Simulation summary

crystal, space group, case, method, remark, result, experiment
Co2ZrSi2, I4/mmm, "(100) surface, 3.7 Å film", revPBE, -, calculated band gap 0.00 eV, -
Al3As10Ga2In5, Pm, -, SCAN, doubtful: it includes the strain energy of another functional's geometry, enthalpy of mixing ΔH_mix from the R3m end members In4GaAs5 and Al4GaAs5 6.406 meV per atom, -
CoMo2Ni, Pmmm, "(110) facet, 6.5 Å film", PBE, -, specific surface energy 2.50 J/m², -
ordered Mg0.75Zn0.25O, I4/mmm, "(100) facet, 10.7 Å film", HSE06@PBE, -, calculated minimum direct band gap 4.517 eV, -
PbSn4Te5, I4/mmm, "(110) facet, 6.4 Å film", HSE06, -, calculated band gap 1.10 eV, -
GaP (gallium(III) phosphide), -, "(110) facet, 3.8 Å film", LDA, doubtful: it includes the strain energy of another functional's geometry, specific surface energy 0.81 J/m², "surface energy 0.94 J/m² ((110) face, fracture energy, fracture experiments)"
C3NbTa2, C2/m, "(100) facet, 6.7 Å film", PBE, -, average DOS within approximately ±0.2 eV of the Fermi level 0.331 states/eV per atom, -
Pd7Ga3, C2/m, "(010) surface, 8.2 Å film", vdW-DF, doubtful: it includes the strain energy of another functional's geometry, specific surface energy 1.21 J/m², -
MoS3SeW, Cm, "two-dimensional structure, 1 layer", LDA, -, energy of cleavage 0.21 J/m², -
InGa4P3As2, Cm, "(010) surface, 5.9 Å film", r²SCAN, -, IP 5.40 eV, -
MoSeTe, Pmn21, -, r²SCAN+D3(BJ), -, volume 24.0 Å^3/atom, -
In2O3, P3121, "(0001) surface, 7.4 Å film", AM05, -, specific surface energy 1.30 J/m², -